First-principles data

[r2SCAN] polar o-HfO2 co-doped on the cation sublattice with Ga (9.38%) and V (9.38%), mechanically free, single Hf26Ga3V3O64 SQS, monodomain, long axis as 1, polarization as 3, sign of P taken from the fluorite reference (remark: not checked against measurements; functionals disagree widely): d33,f of a substrate-clamped film along the c axis = -10.09 pm/V
[PBEsol on r²SCAN geometries] purple plague (No. 225), Bi solute, element-rich limits at μ_i = μ_i(pure element) or where a vacancy formation energy reaches zero, other compounds neglected (remark: the same calculation in r2SCAN missed its lab check; this route is in doubt): activation energy for Al-vacancy-mediated diffusion at equilibrium under Au-rich conditions, referenced to the most stable site = 1.58 eV, activation energy for Al-vacancy-mediated diffusion at equilibrium under Al-rich conditions, referenced to the most stable site = 2.70 eV
[LDA on PBEsol geometries] tantalum (No. 229), antimony atoms randomly occupying tantalum lattice sites, N_defects/N_sites = 12.0/100: DOS at E_F = 0.93 states/(eV atom)
[rev-vdW-DF2//r²SCAN+rVV10] a-Al2O3 with an areal fluorine density of 7.2×10¹⁴ cm⁻², ligand transfer F* + Zn(C2H5)2 → C2H5* + ZnF(C2H5), which hands C2H5 to a top Al atom (originally bonded to 2 O and 2 F), 1.11 nm² supercell (remark: r2SCAN+rVV10 missed its lab check on barriers; one patch of a glass that a learned potential made; the surface is metastable, as it has a lower form): barrier height measured from the adsorbed state = 0.50 eV, transition-state energy relative to the separated reactants = -0.11 eV, reverse activation energy from the adsorbed products = 0.26 eV
[HSE06 on r²SCAN geometries] amorphous phase of In-Ga-Zn-O with 2:1:2 cation stoichiometry, O atom (bonded to 1 In, 1 Ga and 2 Zn; 2.95 Å from the defect) at an O vacancy holding one H (charge +1; as H on metal; the missing O was bonded to 2 Ga and 1 Zn; nearest metals Ga at 1.7 Å, Zn at 2.1 Å, Ga at 2.8 Å, Zn at 2.9 Å and In at 3.4 Å) (remark: such values missed their lab check; a learned potential made the glass; includes a lasting rearrangement of the glass; the sign means little, as η is near 1): ¹⁷O quadrupole coupling C_Q (eQV_zz/h) = 2.53 MHz
[harmonic transition-state theory on RPBE//rev-vdW-DF2] the reaction Si2H6* → SiH3SiH2* + H* on Ru/Si-terminated CsCl-type RuSi(110) precovered with 14.4 Si per nm², 0.97 nm² cell (remark: the surface itself rearranges): log10 of the reverse rate constant in s⁻¹ at 300 °C, per site at unit coverages = 2.0
[r²SCAN+rVV10] 5-atom Zn cluster on the β-Si3N4(10-10) surface terminated by 4.5 NH2 and 4.5 NH per nm², lowest in energy among the heaped or upright isomers: minimum intra-cluster Zn-Zn bond length = 2.40 Å, shortest bond length to surface N = 2.15 Å, total Bader charge of the cluster = -0.04 e, μ_spin(cluster), Hirshfeld = 0.0 Bohr magnetons, E_adh, frozen free-cluster reference (positive = bound) = 1.82 eV
[DD-PBE0 on HSE06 geometries] wurtzite gallium nitride (No. 186), vacancy–lithium complex (V_N–Li_Ga), charge 0, spin 1/2, about Cs symmetry, nucleus: Li with 3 N at 1.95 to 1.96 Å, part of the defect, 3.51 Å from the atom with the most spin (remark: this charge is never the stable one): contact hyperfine coupling to the lithium-7 nucleus = -1.10 MHz, ⁷Li dipolar hyperfine coupling T (A∥ = a_iso + 2T) = 1.16 MHz, C_Q(⁷Li) = -0.42 MHz, ∫(ρ↑ − ρ↓) dV over the atom's Voronoi cell = 0.056 electrons
[r2SCAN] amorphous In-Ga oxide (In:Ga = 1:2), O atom (neighbours Ga at 1.82 Å (which has 4 O), In at 2.21 Å (7 O), In at 2.22 Å (5 O); 2.97 Å from the defect) at an O vacancy (charge 0; the missing O was bonded to 1 In and 2 Ga; nearest metals In at 1.7 Å, Ga at 1.8 Å, Ga at 2.8 Å, Ga at 3.1 Å and In at 3.3 Å) (remark: such values missed their lab check; a learned potential made the glass; includes a lasting rearrangement of the glass): ¹⁷O quadrupole coupling C_Q (eQV_zz/h) = 2.80 MHz, electric field gradient asymmetry parameter = 0.43
[r2SCAN] tantalum disilicide (No. 180), calcium diffusing by the vacancy mechanism, substitutional on the Si site, paired with a Si vacancy, chemical potentials limited by the elemental phases or spontaneous vacancy formation, competing compounds neglected (remark: this method missed its lab check; diffusion in real samples may be far faster): activation energy of diffusion with equilibrium vacancies, Ta-rich = 1.90 eV, activation energy of diffusion with equilibrium vacancies, Si-rich = 2.59 eV
[ωB97M-V/C-PCM//B3LYP-D4] aqueous Si-O scission with the H3PO4/H3O⁺ pair as the etchant (Si(OH)F2-OSiH3 cluster for SiO2), with 3 extra water molecules treated explicitly, 1 mol L⁻¹ preassembled etchant, via an associative pathway (remark: this method missed its lab check): G(reactant complex) − G(separated reactants) at 25 °C = 47.1 kJ mol⁻¹, relative Gibbs energy of TS1 (Si-O formation, 25 °C, separated reactants taken as zero) = 52.9 kJ mol⁻¹, ΔG for forming the first intermediate, an adduct, from the separate reactants at 25 °C = 43.3 kJ mol⁻¹, relative free energy of the second transition structure (H transfer) at 25 °C, with the sum of the isolated reactants set to zero = 81.8 kJ mol⁻¹, ΔG(IM2) relative to isolated reactants (adduct, T = 25 °C) = 68.9 kJ mol⁻¹, Gibbs free energy of TS3 (Si-O bond cleavage) relative to the separated reactants at 25 °C = 71.7 kJ mol⁻¹
[RPBE] C diffusion along the Σ11 (332)[1-10] symmetric tilt grain boundary in bcc Mo (remark: the same calculation in r2SCAN missed its lab check): activation energy for diffusion along [1-10] (including any defect formation energy) = 2.03 eV, activation energy for diffusion along [11-3] (including any defect formation energy) = 1.18 eV, minimum activation energy over directions, referenced to bulk diffusion = -0.06 eV, ΔQ + E_seg for the direction of lowest activation energy, with ΔQ = Q_gb − Q_bulk = -2.04 eV